According to SevenNet-0 (machine-learned potential), Sn substituting for Mg in MgTiGa2 in P4/mmm (1 in 8) (remark: doubtful: it relaxed to a cell whose proportions differ from the given one's by over 8%) has a substitution energy of 0.06 eV.

According to PBEsol, HfNb3CN2 in #44 has a formation energy of -1.10 eV/atom.

According to PET-OMat-S (machine-learned potential), Co2NiB in I-4 (remark: without LO-TO splitting) has a highest zone-center phonon of 513 cm-1.

According to MACE-MPA-0 (machine-learned potential), Ag_Sb (3-fold site) in Sb4Te3 in #166 (1 in 16) has a substitution energy of 0.63 eV.

According to r2SCAN, a (100)-oriented surface of Ag13In2 in #2 (9.9 Å film) has a mean distance to the nearest neighbour of 2.837 Å, a distance between the film's outermost nuclei of 9.437 Å and a shortest distance between two atoms of 2.792 Å.

According to HSE06, a (11-20)-oriented surface of BaSbAsO6 in #149 (10.3 Å film) has an electron affinity of 3.63 eV.

According to rSCAN, Pb6Se5Te in P-3m1 (remark: doubtful) has an electron effective mass of 0.16 m_e.

According to r2SCAN, Cd_Zn (q = 0) (next to 4 S) in ordered Cd0.5Zn0.5S0.75Se0.25 in #156 (32-atom cell) has a mean outward shift of the defect site's first shell of neighbours of 0.143 Å and a largest shift of a host atom of 0.162 Å.

At the PBEsol level, ZrTiSb2 in P21 shows a formation energy of -0.66 eV/atom.

According to HSE06, Mo_W in WZnAl2 in #119 (1 in 9) has a substitution energy of -0.79 eV.

At the HSE06 level, a film, in (100) orientation, of Ir3Ni (about 8 Å thick, with Be for the outermost Ir) shows a density of states within about 0.2 eV of the Fermi level of 0.392 states/eV per atom.

At the PBEsol level, S substituting for O (site 3 of 4) in Y5Ge2O12 in C2/m (1 in 24) (remark: doubtful: the cells may differ in a second way, such as a distortion that only some of them made, so their differences needn't come from the stated change) shows a mean distance from the doped site to its 4 nearest neighbours of 2.387 Å.

At the r2SCAN level, ordered Ga0.4Al0.6Sb0.4P0.6 in #8 shows an electron effective mass of 0.38 m_e.

According to PBEsol, Vac_Ta (q = 0) (site 1 of 2) in ordered Ta0.5Nb0.5C in #10 (24-atom cell, from the pure elements) has a formation energy of 5.02 eV.

At the HSE06+D3 level, a freestanding sheet of ScInS3 in #11 (1 layer) shows a mean distance to the nearest neighbour of 2.465 Å, a height between the outermost atoms of 7.371 Å, a lattice constant a of 3.842 Å and a lattice constant b of 6.456 Å.

At the WC level, O_i (q = 0) in SrZn3Ga in #107 (25-atom cell) shows a density of states within about 0.4 eV of the Fermi level of 0.341 states/eV per atom.

At the HSE06 level, LiBa3SrBi3O12 in #166 (remark: doubtful: the cell and its end members may not have kept one structure) shows an energy of mixing from LiBa4Bi3O12 and LiSr4Bi3O12 in the Im-3m structure of 1.073 meV/atom.

According to HSE06, a (010)-oriented surface of RuSbAs in #14 (16.1 Å film) has an electron affinity of 4.68 eV.

According to HISS, Ta3Mo2Fe in #123 has a density of states within about 0.2 eV of the Fermi level of 0.513 states/eV per atom, a spin polarisation near the Fermi level of 6.55 % and a largest spin moment on one atom of 2.561 μB.

According to PBEsol, a (100)-oriented surface of KLiZnTe2 in #12 (6.0 Å film) has an electron affinity of 2.33 eV.

According to PBEsol, Sc5Bi4Te in #87 (remark: without LO-TO splitting) has a highest zone-center phonon of 204 cm-1.

According to HSE06, a (010)-oriented surface of ordered Hg0.25Zn0.75S0.25Se0.75 in #8 (6.0 Å film) has a calculated band gap of 2.48 eV.

At the r2SCAN level, Vac_As (q = 0) (site 4 of 5) in Ga5Al2As5Sb2 in #8 (42-atom cell, from the pure elements) (remark: doubtful) shows a formation energy of 3.52 eV.

At the HSE06 level, Hf2Pt9Zn in P4/mmm shows a density of states within about 0.4 eV of the Fermi level of 0.411 states/eV per atom.